DFT results

Task: estimate the SCAN result for SrAlGaS4 (space group I222, #23).
Answer: theoretical electronic band gap 3.76 eV

Q: What does r2SCAN+D3(BJ) give for a neutral selenium-on-platinum antisite defect (site 1 of 3) in Pt5S4Se6 (space group P-3m1, #164) (45-atom host supercell, chemical potentials taken from the elemental phases)?
A: The formation enthalpy is 1.89 eV.

Task: estimate the r2SCAN-L result for NbNiGe(001) surface (space group I4/mmm, #139) (6.4 Å thin film).
Answer: work function 3.67 eV

Q: What does r2SCAN give for a neutral oxygen monovacancy (site 2 of 5) in Sr2LaMn2O7 (space group I4mm, #107) (simulation box of 48 atoms)?
A: The density of states N(E) averaged over approximately E_F ± 0.4 eV is 0.098 states/eV per atom, the spin polarization around the Fermi energy is 99.84 %, the cell spin magnetic moment is 30 Bohr magnetons and the highest spin moment of any atom is 3.449 Bohr magnetons.